gaseous Ge(OEt), name: ethoxogermanium / B2GP-PLYP-D3(BJ)//ωB97X-D3(BJ) (remark: not checked against measurements) / vertical ionization energy 6.74 eV / adiabatic IE 6.30 eV / electron affinity at the fixed neutral geometry 0.44 eV / electron affinity (adiabatic) 0.61 eV / vertical electron detachment energy of the anion 0.73 eV
alpha-Al2O3 (R-3c), interstitial Cu, charge +1 / PBEsol / shortest Cu–O distance around Cu (×6) 2.06 Å / shortest Cu–Al distance around Cu (×2) 2.19 Å
SiO<sub>2</sub> on Si<sub>0.75</sub>Ge<sub>0.25</sub>(110) with the in-plane lattice parameter of the Si<sub>0.75</sub>Ge<sub>0.25</sub> fixed to that of Si, Si dangling bond (backed by three Si, a centre of the Pb family) near the interface, 0.7 Å into the Si0.75Ge0.25 from interface 2, total charge +1, reaction: Si-H + H in a bond of the channel → bare Si + H2 / r2SCAN (remark: one path at one site in one model; the H2 is bound to the site; the same calculation in HSE06 missed its lab check) / reactant-state energy relative to the separated neutral dangling bond, H<sub>2</sub> gas molecule and hole at the top of the Si<sub>0.75</sub>Ge<sub>0.25</sub> valence band 0.07 eV / transition-state energy relative to an isolated neutral dangling bond, gas-phase H<sub>2</sub> and a hole at the valence-band maximum of Si<sub>0.75</sub>Ge<sub>0.25</sub> 0.94 eV / E<sub>final</sub> − [E(isolated DB⁰) + E(H<sub>2</sub>, gas) + E(h⁺ at Si<sub>0.75</sub>Ge<sub>0.25</sub> VBM)] 0.32 eV
regular N atom near the interface of nitrided SiO2 on the polar faces of 4H-SiC, 1.1 Å into the amorphous SiO2 from interface 1, the Si face, (0001), of 4H-SiC against nitrided SiO2, total charge +1, reaction: H in a bond of the channel → H on the interface's N / HISS (remark: one path at one site in one model; not checked against measurements) / E<sub>a</sub> (forward) 0.57 eV
InGaZnO<sub>4</sub> (P2/m, #10), gallium monovacancy, Ga and Zn ordered in rows, charge -2, spin 1/2, about Cs symmetry, nucleus: Zn with 4 O at 1.95 to 2.01 Å, 1.97 Å from the atom with the most spin, mean of 2 alike / r2SCAN on HSE06 geometries (remark: this charge is never the stable one; a lower, rearranged state exists; the state is in doubt) / Voronoi spin population of the atom 0.014 electrons
gas-phase reaction HfEtCl3 → HfEtCl2 + Cl / a collision-limit estimate on r2SCAN-D4//PBE0-D3(BJ) (remark: not checked against measurements) / maximum possible log10 k∞ at 200 °C, k∞ in s⁻¹ -40.7 / maximum possible log10 k∞ at 300 °C, k∞ in s⁻¹ -30.6 / maximum possible log10 k∞ at 400 °C, k∞ in s⁻¹ -23.5
amorphous multicomponent oxide with In, Ga and Zn cations in a mole ratio of 1:3:6, H atom (neighbours Ga at 1.57 Å (which has 3 O); nearest O at 2.65 and 2.81 Å; H at 1.70 Å) at an O vacancy holding two H (charge +2; as one H on metal and a hydroxyl; the missing O was bonded to 1 In, 1 Ga and 1 Zn; nearest metals Ga at 2.1 Å, Zn at 2.5 Å, In at 2.7 Å, Zn at 3.3 Å and Ga at 3.5 Å) / HSE06 on r2SCAN geometries (remark: such values missed their lab check, which had only other elements; a learned potential made the glass) / ²H quadrupolar coupling constant (C_Q) 0.070 MHz / quadrupolar asymmetry 0.19
single-layer PtS<sub>2</sub> stacked on polar single-layer Ga<sub>2</sub>S<sub>3</sub> with the α-In<sub>2</sub>Se<sub>3</sub> structure, cells: 1×1 on 1×1, strained to fit: polar layer, polar-layer dipole: away from PtS<sub>2</sub>, contact side: sixfold (CN = 6) / rev-vdW-DF2 with spin-orbit coupling (remark: not checked against measurements) / VB maximum position w.r.t. the vacuum above the slab (at 0.33 of the Γ→K segment) -6.304 eV / fraction of the VBM state localized on layer 1 from the bottom 13 % / fraction of the VBM state localized on layer 2 from the bottom 87 % / CBM at M vs. vacuum (top surface) -5.273 eV / layer-projected weight of the conduction band minimum (CBM) on layer 1 from the bottom 95 % / layer-projected weight of the conduction band minimum (CBM) on layer 2 from the bottom 5 %
third transition state in the aqueous cleavage of the Si-Si bond of Si(SiH3)2(OH)-SiH3 (a cluster model of silicon) by HF, 4 further explicit waters, etchant at 1 mol/L, associative path; at this point: H transfer / B3LYP-D4/C-PCM / r(Si–Si_leaving) 4.042 Å / absolute value of the imaginary frequency 945 cm⁻¹
the reaction SiH2F* → SiH2* + F* on Si-terminated CoSi2(111) / RPBE//rev-vdW-DF2 / activation barrier relative to the adsorbed reactant 0.46 eV
bare rutile TiO2(110), ordered monolayer of the thiol C18H38S (R-SH → RS* + H*, R = octadecyl, H* on a surface anion), 1-molecule cell, 2.61 molecules/nm² / r2SCAN+rVV10 on rev-vdW-DF2 geometries (remark: this kind of calculation missed its lab check; sensitive to the slab's thickness; such changes were mostly too negative) / work function change upon coating (vacuum level shift, no band bending) -0.68 eV
monoclinic HfO<sub>2</sub> (P2<sub>1</sub>/c, #14), yttrium incorporated on the hafnium sublattice, charge +1, spin 1, about C1 symmetry, nucleus: Hf with 7 O at 2.04 to 2.22 Å, 2.14 Å from the atom with the most spin / r2SCAN on HSE06 geometries (remark: a lower, rearranged state exists; the isotropic part lacks core polarization) / A<sub>iso</sub>(¹⁷⁷Hf) -8.99 MHz / axial hyperfine constant b of hafnium-177 with A∥ = a + 2b -0.34 MHz
α-quartz SiO<sub>2</sub> (P3<sub>2</sub>21, #154), phosphorus–nitrogen complex (P<sub>Si</sub>–N<sub>O</sub>), charge-state-specific ground-state geometry / HSE06 (remark: not checked against measurements) / ΔE<sub>f</sub> (q = 0) at a hydrostatic volume change ΔV/V<sub>0</sub> = -1.5% -16 meV / ΔE<sub>f</sub> (q = 0) at a hydrostatic volume change ΔV/V<sub>0</sub> = +1.5% 17 meV / formation energy at -2% (001) biaxial strain relative to the unstrained crystal, q = 0 -36 meV / formation energy at +2% (001) biaxial strain relative to the unstrained crystal, q = 0 39 meV / formation energy at -1% strain under [100] uniaxial stress relative to the unstrained crystal, charge state 0, energetically most favourable orientation -20 meV / formation energy at +1% strain under [100] uniaxial stress relative to the unstrained crystal, charge state 0, energetically most favourable orientation 2 meV
reaction cyclo[CCHCH2CHCHCHCHCH]* → CHCHCHCHCHCH2CHC* on Al-terminated θ-CuAl2(001) / r2SCAN+rVV10//rev-vdW-DF2 (remark: the same calculation in rev-vdW-DF2 missed its lab check) / activation barrier relative to the adsorbed reactant 1.23 eV
non-crystalline In-Zn oxide of metal composition In:Zn = 1:1, O atom (of a hydroxyl; neighbours In at 2.15 Å (which has 6 O), In at 2.16 Å (5 O), In at 2.64 Å (6 O); H at 0.970 Å; 0.97 Å from the defect) at interstitial H (charge +1; as a hydroxyl; nearest metals In at 2.5 Å, In at 2.6 Å, In at 2.9 Å, In at 3.2 Å and Zn at 3.2 Å) / HSE06 ΔSCF on r2SCAN geometries (remark: a learned potential made the glass; includes a lasting rearrangement of the glass; without the cell's charged background, about 0.2 eV higher per unit of positive charge) / E<sub>B</sub>(O 1s) − ⟨E<sub>B</sub>(O 1s, defect-free film)⟩ 2.20 eV
SiCl<sub>4</sub> on Co(0001)-(1×1)-H with H in fcc hollow sites, adsorbed as the whole molecule, 1.19 per square nanometre / vdW-DF2 (remark: not checked against measurements) / adsorption energy E<sub>ads</sub> (negative = exothermic) -0.38 eV
reaction Ta((CH3)3CN)(CH3NCH2)(N(CH3)2)2* → Ta((CH3)3CN)(N(CH3)2)2* + CH3NCH2* on Si-terminated TaSi2(10-12) / r2SCAN+rVV10//rev-vdW-DF2 (remark: this method puts whole depositions too far uphill) / ΔE of reaction with adsorbates at infinite separation -1.29 eV
Si(111), with one H on each top Si atom, etch step (*Si)SiH2F → *SiF + SiH2(g) (SiH2 leaving), 1.15 nm² cell / ωB97M-V//r2SCAN+rVV10 with a CCSD(T) cluster correction (remark: r2SCAN+rVV10 missed its lab check on barriers; a structure isn't fully relaxed; the products lie above the transition state; the saddle covers only part of the step) / maximum energy climb along the path through desorption, from any state to a later one 2.89 eV
the reaction MoI4* + SiI3* → MoI3* + SiI4* on Si-terminated Mo3Si(110) / rev-vdW-DF2 (remark: this method missed its lab check; close to its periodic image, so may depend on the cell's size) / activation energy relative to the separately adsorbed reactants 0.91 eV
N_i (intralayer) in free-standing monolayer 2H-MoS<sub>2</sub> / HSE06 (remark: the same atoms are lower as another defect; not checked against measurements) / binding energy of the free neutral atom to the sheet (positive if bound) 0.64 eV
non-crystalline In-Zn oxide of metal composition In:Zn = 5:1, O atom (neighbours In at 2.06 Å (which has 5 O), In at 2.16 Å (5 O), In at 2.32 Å (6 O); 2.36 Å from the defect) at an O vacancy (charge +2; the missing O was bonded to 4 In; nearest metals In at 2.1 Å, In at 2.2 Å, In at 2.4 Å, In at 2.8 Å and In at 3.6 Å) / HSE06 on r2SCAN geometries (remark: such values missed their lab check; a learned potential made the glass; the sign means little, as η is near 1) / nuclear quadrupole coupling constant C_Q of ¹⁷O 5.43 MHz / quadrupolar asymmetry 0.91
the reaction Mo(NH2)Cl4* + H* → Mo(NH2)Cl3* + HCl* on Mo/N-terminated β-Mo2N(001) / optB88-vdW//rev-vdW-DF2 (remark: this method puts whole depositions too far uphill) / ΔE of reaction with adsorbates at infinite separation 1.26 eV
aqueous cleavage of the Sb-O bond of Sb(OH)2-OSb(OH)2 (a cluster model of the native oxide of a III-V compound of Sb) by HF, 3 extra explicit H2O, [etchant] = 1 M, second alternative to the lowest path found, associative / ωB97M-V/C-PCM//B3LYP-D4 (remark: this method missed its lab check; rough, as a constrained structure stands in for a saddle) / Gibbs free energy barrier at 25 °C (largest rise from the reactants or any preceding minimum) 46.8 kJ mol⁻¹
adlayer of Cp on Sc/Si-terminated ScSi(010) (axes c < a < b), cell cross-section 1.6 nm^2 / RPBE//rev-vdW-DF2 (remark: not checked against measurements; at best metastable in rev-vdW-DF2; a forced packing, past saturation) / average formation energy per adsorbate with respect to CH<sub>4</sub> and H<sub>2</sub> gases, 6.9 adsorbates/nm² 8.05 eV